First-principles data

HSE06-D3(BJ)//r2SCAN+rVV10 run on Si(100)-(2×1), with one H on each dimer atom, reaction RuO4 → RuO3* + O* (with further changes of bonds, opening one of the surface's Si-Si bonds, with one of its O inserted into a bond of the surface), 1.18 nm² cell (remark: r2SCAN+rVV10 missed its lab check on barriers; a higher saddle may lie on the way; a spin crossing wasn't calculated; a structure isn't fully relaxed; an unconfirmed saddle; other bonds change too; the path was followed in a higher electronic state) finished: transition-state energy (relative to the separated reactants) = -5.49 eV, largest barrier from a minimum on the path itself = 0.19 eV
DFT (PBEsol) run on Y/Al co-doped SrTiO3 perovskite (1 Y replacing Sr and 1 Al replacing Ti per 8 f.u.), single stress-free SQS cell, P1, axes a_pc ≤ b_pc ≤ c_pc (remark: not checked against measurements) finished: lattice constant a = 3.855 Å, lattice constant b = 3.865 Å, lattice constant c = 3.877 Å, volume per formula unit = 57.77 Å³, mean bond angle at the anions that join octahedra = 165.4 degrees, largest deviation of a cell angle from 90° = 0.1 degrees
RPBE on rescaled rev-vdW-DF2 geometries run on substitutional Al on one Si site 4.1 Å below the Si-terminated NbSi2(10-12) surface (remark: the same calculation in rev-vdW-DF2 missed its lab check on pure metals) finished: substitution energy (Al taken from solid Al, Si returned to solid Si) = 0.35 eV
r2SCAN+rVV10 run on free-standing (001) slab of polar orthorhombic (Pca21) HfO2 with 2 cation layers, c is the polar axis, no adsorbates, in-plane lattice allowed to relax, areas and surface polarity labels refer to the as-cut slab (remark: not checked against measurements; the film left that phase as it relaxed, and what it became depends on the search) finished: mean bond length of O bound to 2 cations (at the polarization's negative face) = 1.95 Å, mean Bader charge of O bound to 2 cations (at the polarization's negative face) = -1.22 e, mean bond length of O bound to 4 cations (at the polarization's negative face) = 2.21 Å, mean Bader charge of O bound to 4 cations (at the polarization's negative face) = -1.37 e
ωB97M-V//ωB97X-D3(BJ) run on product complex of the gas-phase oxygen transfer MoCl4 + N2O → MoOCl4 + N2, S = 1 (remark: not checked against measurements) finished: enthalpy at 298 K relative to the separated reactants = -165.5 kJ/mol
r2SCAN meta-GGA run on GaAs [F-43m], 30° Shockley partial, Burgers vector 1/6⟨112⟩, line along ⟨110⟩, glide plane (111), core structure: glide set, with its core atoms paired along the line, dipole array with cores 19 Å apart (remark: the same calculation in HSE06 missed its lab check) finished: highest filled level above the bulk valence band (over both cores, with a bulk gap of 0.96 eV) = 0.10 eV, lowest empty level above the bulk valence band (over both cores, with a bulk gap of 0.96 eV) = 0.88 eV
transition-state theory on r2SCAN+rVV10 run on OH-terminated amorphous SiO2 (4.1 OH nm⁻²), reaction O-H* + Ru(tmm)(CO)3 → O-Ru(CO)3(tmm·H)* (Ru(tmm)(CO)3 = tricarbonyl(trimethylenemethane)ruthenium) at a full inhibitor layer of pivalic acid (bound by tBuCOOH + OH* → C5H9O2* + H2O; 2.8 per nm²), less one molecule per cell,, 1.45 nm² surface unit cell, gas-phase pressure of 10 Pa (remark: not checked against measurements; an unconfirmed saddle; one patch of a glass that a learned potential made; the slab has a lower form; with estimated vibrations) finished: Arrhenius activation energy of the reaction from the adsorbed state (250 °C) = 1.52 eV, log10 of the prefactor of the reaction from the adsorbed state in s⁻¹ (250 °C) = 12.8, log10 of the rate constant of the reaction from the adsorbed state in s⁻¹ (250 °C) = -1.8, log10 of the reverse rate constant in s⁻¹ (250 °C) = 1.2, log10 of the forward rate per site in s⁻¹, ignoring the reverse reaction (250 °C) = -9.4
r2SCAN meta-GGA run on the Σ3 (111)[1-10] symmetric tilt grain boundary in rock-salt TiC (remark: not checked against measurements) finished: work of separation = 9.19 J/m²
r2SCAN+rVV10 run on P42/nmc-phase ZrO2 whose cation sites are 3.12% Sr and whose O sites are 1.56% vacant, the vacancies compensating the dopant, epitaxially strained to the (111) plane of the polar phase at +1% biaxial strain, in its own lowest-energy orientation, single Zr31SrO63 SQS finished: density = 5.946 g/cm³, effective polar phonon frequency = 203 cm-1
HSE06 hybrid DFT run on cubic gallium(III) antimonide, Zr_Ga finished: distance from the Zr atom to its nearest neighbour, Sb (charge +1) = 2.86 Å, displacement of the Zr atom from the lattice site (charge +1) = 2.43 Å, distance from the Zr atom to its nearest neighbour, Ga (charge 0) = 2.83 Å, displacement of the Zr atom from the lattice site (charge 0) = 2.44 Å, distance from the Zr atom to its nearest neighbour, Ga (charge -1) = 2.82 Å, displacement of the Zr atom from the lattice site (charge -1) = 2.45 Å
rev-vdW-DF2 run on CHF3 on TiN(111) covered by a full layer of O at the positions the next N atoms would take, non-dissociative adsorption, θ = 1.08 nm⁻² (remark: not checked against measurements; an idealized termination) finished: adsorption energy (negative if bound) = -0.17 eV
RPBE//rev-vdW-DF2 run on Al(CH3)3 adsorbed on the CH3-precovered Al-terminated θ-CuAl2(001) surface (6.8 CH3/nm²), surface cell area 1.46 nm² (remark: the same calculation in rev-vdW-DF2 missed its lab check on clean surfaces; the surface itself rearranges; it binds differently on the clean surface) finished: change in adsorption energy from the clean surface (positive if weaker) = 0.43 eV
r2SCAN+rVV10 run on tetragonal (P42/nmc) Hf0.5Zr0.5O2 with La on 3.12% of the cation sites, Y on 3.12% of the cation sites and compensating vacancies on 1.56% of the O sites, stress-free, one quasi-random Hf15Zr15LaYO63 cell (remark: the tetragonal cell is distorted, and is tetragonal only on average) finished: mean Bader charge of La = 2.15 e, mean Bader charge of Hf = 2.73 e, mean Bader charge of Zr = 2.69 e, mean Bader charge of Y = 2.26 e, mean Bader charge of O = -1.36 e
scalar-relativistic PBE0 run on two-atom system of uncharged He and Sn in free space, lowest-energy electronic solution found, vs. two non-interacting atoms (remark: not checked against measurements) finished: interaction energy (0.1 Å apart) = 6728.7 eV, interaction energy (0.125 Å apart) = 4644.6 eV, interaction energy (0.15 Å apart) = 3382.9 eV, interaction energy (0.2 Å apart) = 2013.4 eV, interaction energy (0.25 Å apart) = 1305.5 eV, interaction energy (0.3 Å apart) = 877.0 eV
r2SCAN meta-GGA run on H_O in a-InGaZnO4 (cooling rate 3 K/ps), 0 charge state, H–Zn bond lengths 1.52 Å and 2.11 Å, shortest H···O distance 2.14 Å (remark: a learned potential made the glass) finished: Bader charge of H = -0.39 e
r2SCAN meta-GGA run on polar orthorhombic (Pca21) HfO2 with N on 6.25% of the anion sites and compensating vacancies on 3.12% of the O sites, stress-free, Hf32O58N4 cell, lowest unconstrained path found for polarization reversal in 32 formula units (remark: not checked against measurements) finished: switching barrier = 32.4 meV per formula unit